Relaxed structures from a DFT study of SiHI2 adsorbed on Ni/Si-terminated NiSi(111) precovered with 1.9 (EtCp) per nm²

They can include metastable forms and reference structures, such as a clean host or a free molecule. Learned potentials proposed many of the starting structures, and made any amorphous part.

A slab (C21H28I2Ni56Si65), relaxed in rev-vdW-DF2 with the first 68 atoms held:
172
Lattice="12.7812 0 0 -2.3901 12.0786 0 0 0 27.5" pbc="T T F"
Si 12.391 1.375 6
Si 5.402 4.395 6
Si 11.195 7.415 6
Si 4.207 10.434 6
Ni 7.761 0.351 6.214
Ni 0.773 3.371 6.214
Ni 6.566 6.391 6.214
Ni -0.422 9.41 6.214
Si 2.795 2.331 6.349
Si 8.588 5.351 6.349
Si 1.6 8.37 6.349
Si 7.393 11.39 6.349
Si 8.068 2.721 6.425
Si 1.08 5.741 6.425
Si 6.873 8.76 6.425
Si -0.115 11.78 6.425
Ni 10.09 1.681 6.56
Ni 3.102 4.701 6.56
Ni 8.895 7.721 6.56
Ni 1.907 10.74 6.56
Si 5.46 0.657 6.774
Si 11.253 3.677 6.774
Si 4.265 6.697 6.774
Si 10.058 9.716 6.774
Ni 4.741 2.824 7.511
Ni 10.534 5.844 7.511
Ni 3.546 8.863 7.511
Ni 9.339 11.883 7.511
Ni 1.213 1.257 7.78
Ni 7.007 4.277 7.78
Ni 0.018 7.296 7.78
Ni 5.811 10.316 7.78
Si 7.483 0.404 8.517
Si 0.494 3.424 8.517
Si 6.288 6.443 8.517
Si -0.701 9.463 8.517
Ni 8.646 2.4 8.731
Ni 1.658 5.42 8.731
Ni 7.451 8.439 8.731
Ni 0.463 11.459 8.731
Si 10.668 1.36 8.866
Si 3.16 1.75 8.942
Si 3.68 4.379 8.866
Si 8.953 4.77 8.942
Si 9.473 7.399 8.866
Si 1.965 7.789 8.942
Si 2.485 10.419 8.866
Si 7.758 10.809 8.942
Ni 5.182 0.71 9.077
Ni 10.975 3.73 9.077
Ni 3.987 6.749 9.077
Ni 9.78 9.769 9.077
Si 6.345 2.706 9.291
Si -0.643 5.725 9.291
Si 5.15 8.745 9.291
Si -1.838 11.765 9.291
Ni -0.167 1.853 10.028
Ni 5.627 4.873 10.028
Ni -1.362 7.892 10.028
Ni 4.432 10.912 10.028
Ni 9.087 0.286 10.296
Ni 2.099 3.305 10.296
Ni 7.892 6.325 10.296
Ni 0.903 9.345 10.296
Si 8.368 2.453 11.033
Si 1.38 5.472 11.033
Si 7.173 8.492 11.033
Si 0.185 11.512 11.033
Ni 8.346 10.505 11.247
Ni 3.724 1.447 11.266
Ni 9.541 4.468 11.268
Ni 2.543 7.497 11.269
Si 5.734 0.373 11.411
Si 11.57 3.394 11.403
Si 4.054 3.793 11.436
Si 4.548 6.418 11.409
Si 9.834 6.834 11.425
Si 10.345 9.436 11.411
Si 2.856 9.831 11.446
Si 11.046 0.765 11.47
Ni 6.083 2.718 11.569
Ni -0.928 5.745 11.562
Ni 4.887 8.768 11.575
Ni -2.102 11.787 11.584
Si 7.255 4.737 11.732
Si 6.079 10.771 11.73
Si 1.435 1.741 11.835
Si 0.267 7.739 11.784
Ni 7.645 0.879 12.592
Ni 0.721 3.912 12.62
Ni 6.437 6.932 12.608
Ni -0.53 9.926 12.606
Ni 9.932 2.335 12.803
Ni 2.973 5.368 12.807
Ni 8.73 8.383 12.807
Ni 1.747 11.379 12.809
Si 3.431 1.358 13.638
Ni 4.65 3.37 13.639
Si 9.156 4.386 13.644
Ni 10.282 6.432 13.624
Si 8.026 10.454 13.647
Ni 11.597 0.421 13.697
Si 2.217 7.404 13.671
Ni 3.396 9.424 13.655
Si 11.837 2.825 13.939
Ni 6.871 4.703 13.885
Si -0.548 5.371 13.944
Ni 5.69 10.742 13.87
Si 6.806 2.496 14.021
Ni -0.112 7.61 13.963
Si 5.548 8.541 14.034
Si 10.648 8.716 13.993
Si -1.399 11.577 14.015
Si 3.65 11.729 14.033
Ni 1.089 1.754 14.103
Si 4.845 5.697 14.05
Si 9.334 0.634 14.214
Si 2.478 3.699 14.213
Si 8.085 6.715 14.24
Si 1.156 9.681 14.223
C 7.15 1.647 15.733
C -1.051 10.693 15.725
C 6.233 0.398 15.826
H 0.945 1.599 15.78
C 5.898 7.7 15.757
C 10.821 9.434 15.791
C 8.591 1.099 15.948
C 5 6.436 15.851
C 0.391 10.148 15.943
C 7.345 7.166 15.977
Si 1.643 2.959 16.236
H 5.254 0.617 16.277
H 4.009 6.631 16.29
H 9.844 9.626 16.264
H 9.248 1.815 16.466
H 6.901 2.366 16.536
H 7.99 7.892 16.499
C -1.105 8.407 16.481
H 7.638 10.549 16.468
H 1.034 10.853 16.493
H -1.302 11.402 16.537
H 9.06 4.929 16.621
C 5.85 5.457 16.608
H 2.159 8.014 16.58
H 5.644 8.421 16.556
C 0.187 8.812 16.613
C 4.687 11.485 16.575
C 7.141 5.859 16.708
C 5.985 11.87 16.673
H 11.297 7.441 16.822
H 5.461 4.51 16.991
H 4.292 10.541 16.959
H 11.045 0.561 17.334
C 1.307 8.085 17.285
C 7.112 11.092 17.283
C 8.268 5.134 17.372
I -0.253 4.025 17.504
H 0.996 7.055 17.518
H 7.913 4.155 17.733
I 3.248 2.055 17.933
H 6.699 10.316 17.948
C 8.145 11.948 18.023
H 9.3 6.886 18.191
H 2.134 9.82 18.344
C 8.889 5.924 18.532
H 8.915 11.311 18.484
C 1.789 8.797 18.559
H 10.068 0.468 18.819
H 9.71 5.356 18.994
H 2.626 8.247 19.013
H 8.14 6.135 19.31
H 0.98 8.865 19.301

A slab (C21H28I2Ni56Si65), relaxed in rev-vdW-DF2 with the first 68 atoms held:
172
Lattice="12.7812 0 0 -2.3901 12.0786 0 0 0 27.5" pbc="T T F"
Si 12.391 1.375 6
Si 5.402 4.395 6
Si 11.195 7.415 6
Si 4.207 10.434 6
Ni 7.761 0.351 6.214
Ni 0.773 3.371 6.214
Ni 6.566 6.391 6.214
Ni -0.422 9.41 6.214
Si 2.795 2.331 6.349
Si 8.588 5.351 6.349
Si 1.6 8.37 6.349
Si 7.393 11.39 6.349
Si 8.068 2.721 6.425
Si 1.08 5.741 6.425
Si 6.873 8.76 6.425
Si -0.115 11.78 6.425
Ni 10.09 1.681 6.56
Ni 3.102 4.701 6.56
Ni 8.895 7.721 6.56
Ni 1.907 10.74 6.56
Si 5.46 0.657 6.774
Si 11.253 3.677 6.774
Si 4.265 6.697 6.774
Si 10.058 9.716 6.774
Ni 4.741 2.824 7.511
Ni 10.534 5.844 7.511
Ni 3.546 8.863 7.511
Ni 9.339 11.883 7.511
Ni 1.213 1.257 7.78
Ni 7.007 4.277 7.78
Ni 0.018 7.296 7.78
Ni 5.811 10.316 7.78
Si 7.483 0.404 8.517
Si 0.494 3.424 8.517
Si 6.288 6.443 8.517
Si -0.701 9.463 8.517
Ni 8.646 2.4 8.731
Ni 1.658 5.42 8.731
Ni 7.451 8.439 8.731
Ni 0.463 11.459 8.731
Si 10.668 1.36 8.866
Si 3.16 1.75 8.942
Si 3.68 4.379 8.866
Si 8.953 4.77 8.942
Si 9.473 7.399 8.866
Si 1.965 7.789 8.942
Si 2.485 10.419 8.866
Si 7.758 10.809 8.942
Ni 5.182 0.71 9.077
Ni 10.975 3.73 9.077
Ni 3.987 6.749 9.077
Ni 9.78 9.769 9.077
Si 6.345 2.706 9.291
Si -0.643 5.725 9.291
Si 5.15 8.745 9.291
Si -1.838 11.765 9.291
Ni -0.167 1.853 10.028
Ni 5.627 4.873 10.028
Ni -1.362 7.892 10.028
Ni 4.432 10.912 10.028
Ni 9.087 0.286 10.296
Ni 2.099 3.305 10.296
Ni 7.892 6.325 10.296
Ni 0.903 9.345 10.296
Si 8.368 2.453 11.033
Si 1.38 5.472 11.033
Si 7.173 8.492 11.033
Si 0.185 11.512 11.033
Ni 3.749 1.447 11.268
Ni 9.539 4.478 11.26
Ni 2.537 7.488 11.257
Ni 8.332 10.502 11.254
Si 5.779 0.376 11.397
Si 11.046 0.764 11.438
Si 11.533 3.391 11.405
Si 4.04 3.814 11.43
Si 4.541 6.417 11.415
Si 9.853 6.801 11.427
Si 10.337 9.434 11.394
Si 2.86 9.831 11.459
Ni 6.063 2.729 11.575
Ni -0.905 5.739 11.57
Ni 4.883 8.762 11.585
Ni -2.1 11.776 11.575
Si 1.464 1.714 11.731
Si 7.267 4.718 11.756
Si 0.27 7.76 11.811
Si 6.037 10.79 11.806
Ni 7.707 0.891 12.588
Ni 0.643 3.906 12.6
Ni 6.451 6.897 12.597
Ni -0.535 9.941 12.611
Ni 9.96 2.324 12.792
Ni 2.937 5.365 12.817
Ni 8.718 8.311 12.789
Ni 1.777 11.423 12.801
Si 3.349 1.363 13.65
Ni 4.484 3.403 13.631
Ni 10.377 6.388 13.633
Si 2.246 7.447 13.649
Si 8.039 10.367 13.63
Ni 11.617 0.323 13.661
Si 9.207 4.356 13.669
Ni 3.418 9.495 13.68
Ni 1.063 1.662 13.88
Ni 6.868 4.546 13.911
Si 10.615 8.728 13.938
Si 6.419 2.315 13.981
Si 11.826 2.669 14.034
Si -0.225 5.533 14.011
Si 4.867 5.673 14.01
Ni -0.088 7.76 14.022
Si 5.591 8.58 14.001
Si 3.694 11.907 13.976
Ni 5.702 10.839 14.084
Si -1.399 11.537 14.063
Si 9.437 0.619 14.159
Si 2.289 3.676 14.228
Si 8.123 6.604 14.221
Si 1.184 9.758 14.214
C 0.11 4.672 15.734
C 5.924 7.681 15.695
C 10.831 9.37 15.745
C 11.985 3.418 15.829
C 5.013 6.43 15.798
C -1.041 10.634 15.759
C 7.361 7.136 15.933
C 0.409 10.103 15.95
C 1.551 4.128 15.962
H 4.02 6.658 16.217
C -1.047 8.253 16.209
H 10.999 3.636 16.266
H 9.895 9.487 16.314
Si 5.929 11.033 16.271
H 8.013 7.879 16.422
C 0.249 8.67 16.388
H 2.206 4.848 16.48
H -0.15 5.378 16.545
H -1.429 7.277 16.513
H 5.67 8.374 16.522
H 3.247 1.889 16.607
C 0.041 2.437 16.597
C 5.841 5.471 16.607
H 1.043 10.722 16.603
H -1.312 11.311 16.588
C 1.335 2.828 16.7
H 8.993 4.856 16.692
C 7.129 5.874 16.724
H 2.323 8.283 16.726
I 8.941 1.455 16.845
H 1.283 6.853 16.876
H 12.424 1.494 16.979
H 5.45 4.535 17.012
H 7.086 10.412 17.013
C 1.344 7.929 17.093
C 2.458 2.092 17.359
C 8.238 5.175 17.44
H 2.098 1.112 17.713
H 7.849 4.256 17.905
I 4.047 10.66 17.917
H 9.388 6.942 18.04
H 3.473 3.844 18.196
C 3.086 2.869 18.526
C 8.936 6.047 18.493
C 1.254 8.15 18.612
H 1.264 9.222 18.861
H 3.925 2.304 18.958
H 9.738 5.482 18.991
H 0.326 7.718 19.014
H 2.108 7.679 19.121
H 2.347 3.052 19.32
H 8.224 6.383 19.262

A slab (C21H28I2Ni56Si65), relaxed in rev-vdW-DF2 with the first 68 atoms held:
172
Lattice="12.7812 0 0 -2.3901 12.0786 0 0 0 27.5" pbc="T T F"
Si 12.391 1.375 6
Si 5.402 4.395 6
Si 11.195 7.415 6
Si 4.207 10.434 6
Ni 7.761 0.351 6.214
Ni 0.773 3.371 6.214
Ni 6.566 6.391 6.214
Ni -0.422 9.41 6.214
Si 2.795 2.331 6.349
Si 8.588 5.351 6.349
Si 1.6 8.37 6.349
Si 7.393 11.39 6.349
Si 8.068 2.721 6.425
Si 1.08 5.741 6.425
Si 6.873 8.76 6.425
Si -0.115 11.78 6.425
Ni 10.09 1.681 6.56
Ni 3.102 4.701 6.56
Ni 8.895 7.721 6.56
Ni 1.907 10.74 6.56
Si 5.46 0.657 6.774
Si 11.253 3.677 6.774
Si 4.265 6.697 6.774
Si 10.058 9.716 6.774
Ni 4.741 2.824 7.511
Ni 10.534 5.844 7.511
Ni 3.546 8.863 7.511
Ni 9.339 11.883 7.511
Ni 1.213 1.257 7.78
Ni 7.007 4.277 7.78
Ni 0.018 7.296 7.78
Ni 5.811 10.316 7.78
Si 7.483 0.404 8.517
Si 0.494 3.424 8.517
Si 6.288 6.443 8.517
Si -0.701 9.463 8.517
Ni 8.646 2.4 8.731
Ni 1.658 5.42 8.731
Ni 7.451 8.439 8.731
Ni 0.463 11.459 8.731
Si 10.668 1.36 8.866
Si 3.16 1.75 8.942
Si 3.68 4.379 8.866
Si 8.953 4.77 8.942
Si 9.473 7.399 8.866
Si 1.965 7.789 8.942
Si 2.485 10.419 8.866
Si 7.758 10.809 8.942
Ni 5.182 0.71 9.077
Ni 10.975 3.73 9.077
Ni 3.987 6.749 9.077
Ni 9.78 9.769 9.077
Si 6.345 2.706 9.291
Si -0.643 5.725 9.291
Si 5.15 8.745 9.291
Si -1.838 11.765 9.291
Ni -0.167 1.853 10.028
Ni 5.627 4.873 10.028
Ni -1.362 7.892 10.028
Ni 4.432 10.912 10.028
Ni 9.087 0.286 10.296
Ni 2.099 3.305 10.296
Ni 7.892 6.325 10.296
Ni 0.903 9.345 10.296
Si 8.368 2.453 11.033
Si 1.38 5.472 11.033
Si 7.173 8.492 11.033
Si 0.185 11.512 11.033
Ni 8.34 10.503 11.245
Ni 3.734 1.449 11.277
Ni 9.538 4.468 11.274
Ni 2.542 7.492 11.269
Si 5.73 0.366 11.418
Si 11.557 3.381 11.416
Si 4.053 3.786 11.448
Si 4.531 6.399 11.426
Si 9.835 6.835 11.422
Si 10.344 9.445 11.411
Si 2.857 9.826 11.444
Si 11.046 0.762 11.497
Ni 6.081 2.716 11.574
Ni -0.931 5.743 11.558
Ni 4.884 8.757 11.57
Ni -2.096 11.798 11.604
Si 1.446 1.732 11.746
Si 7.252 4.733 11.732
Si 6.073 10.77 11.734
Si 0.268 7.736 11.785
Ni 7.637 0.878 12.596
Ni 0.701 3.91 12.581
Ni 6.432 6.92 12.599
Ni -0.532 9.917 12.61
Ni 9.94 2.346 12.814
Ni 2.956 5.314 12.829
Ni 8.726 8.38 12.805
Ni 1.74 11.364 12.812
Ni 10.276 6.423 13.616
Ni 3.396 9.402 13.646
Si 8.023 10.455 13.644
Ni 11.597 0.418 13.729
Si 3.373 1.32 13.677
Ni 4.601 3.347 13.653
Si 9.146 4.379 13.652
Si 2.215 7.372 13.67
Ni 1.047 1.7 13.903
Ni 6.855 4.686 13.881
Si -0.554 5.346 13.93
Ni 5.689 10.741 13.877
Si 6.754 2.479 14.033
Si 11.866 2.808 14.004
Ni -0.121 7.589 13.96
Si 5.56 8.537 14.019
Si 10.646 8.711 13.99
Si 3.64 11.711 14.028
Si 4.825 5.673 14.056
Si -1.37 11.572 14.058
Si 9.333 0.647 14.214
Si 2.367 3.575 14.238
Si 8.08 6.698 14.229
Si 1.157 9.651 14.222
C 7.133 1.624 15.739
C 5.908 7.698 15.742
C -1.035 10.663 15.746
C 6.229 0.365 15.825
C 5.006 6.44 15.847
C 10.825 9.411 15.795
C 8.58 1.09 15.948
C 7.351 7.163 15.966
C 0.403 10.101 15.951
H 5.252 0.569 16.288
H 4.02 6.651 16.287
H 9.851 9.607 16.271
H 7.674 10.56 16.443
H 9.229 1.805 16.477
H 6.878 2.336 16.546
H 8.001 7.892 16.476
C -1.11 8.37 16.474
H 5.654 8.423 16.538
H 1.054 10.795 16.506
C 4.698 11.447 16.549
Si 2.053 3.85 16.567
H 9.066 4.945 16.641
C 5.853 5.467 16.616
H 2.13 7.897 16.557
C 0.186 8.762 16.608
H -1.277 11.366 16.564
C 7.144 5.867 16.713
C 5.992 11.847 16.651
H 11.284 7.406 16.812
H 4.314 10.494 16.923
H 5.465 4.523 17.01
H 2.691 5.047 17.203
C 1.295 8.015 17.276
C 7.126 11.077 17.26
H 11.036 0.568 17.364
C 8.269 5.149 17.386
I -0.3 3.997 17.455
H 0.951 7.002 17.538
H 7.916 4.169 17.749
I 3.102 1.932 17.782
H 6.717 10.281 17.904
C 8.132 11.937 18.032
H 9.28 6.913 18.206
H 2.215 9.734 18.28
C 8.878 5.947 18.548
C 1.828 8.733 18.524
H 8.902 11.305 18.498
H 10.03 0.437 18.829
H 9.704 5.391 19.014
H 2.648 8.156 18.977
H 8.122 6.152 19.32
H 1.036 8.853 19.278
